1. fluorite-type PtSn2 [Fm-3m]: SCAN N(E) within ~0.2 eV of E$_{F}$ 0.289 states/eV per atom, mean carrier speed at the Fermi energy 9.276 10⁵ m/s
2. AgAsSe$_{2}$ [#166], at 2 GPa: PBEsol N(E) within ~0.2 eV of E$_{F}$ 0.168 states/eV per atom, mean carrier speed at the Fermi energy 5.327 10⁵ m/s